r2SCAN gives Sb substituting for Cu (site 2 of 2) in Cu3AsSe4 (space group I-42m) (1 in 12) a density of states within about 0.4 eV of the Fermi level of 0.437 states/eV per atom.
DD-RSH-CAM gives orthorhombic Sc2CrSbO8 (space group Cmmm) a theoretical gap between filled and empty levels of 0.884 eV and a largest spin moment on one atom of 1.694 μB.
r2SCAN gives Ca substituting for Y in YPb3 (space group Pm-3m) (12.5% Ca) a lattice constant a of 4.870 Å, a mean distance from the doped site to its 12 nearest neighbours of 3.454 Å and a change in volume per atom of 0.580 %.
PBEsol predicts that a neutral Ta-site vacancy (site 1 of 4) in trigonal VTa4NbC6 (space group P3m1) (48-atom cell, from the pure elements) has a formation energy of 5.2 eV.